## melt-quenched amorphous Hf-Si-Zr-O (cation ratio Hf:Si:Zr = 62:27:11)
r2SCAN+rVV10 results
remark: a learned potential made the glass
ion-clamped dielectric constant: 3.77
static dielectric constant: 14.7

## melt-quenched amorphous Ge-Se-Te (39 at.% Se and 19 at.% Te, balance Ge)
r2SCAN+rVV10 results
remark: a learned potential made the glass
mass density: 4.840 g/cm3
Young's modulus of elasticity: 23.744 GPa
mean coordination: 2.810
average bond distance: 2.510 Å
per-atom formation energy: -0.091 eV/atom

## melt-quenched amorphous SiZrON (28.4 at.% Si, 8 at.% Zr, 45.2 at.% O and 18.4 at.% N)
r2SCAN+rVV10 results
remark: a learned potential made the glass
mass density: 3.24 g/cm3

## a-Zr-Co (45 at.% Co, balance Zr)
r²SCAN results
remark: a learned potential made the glass
harmonic vibrational heat capacity per unit mass at 500 K: 0.319 J g⁻¹ K⁻¹
harmonic vibrational heat capacity per unit mass at 600 K: 0.321 J g⁻¹ K⁻¹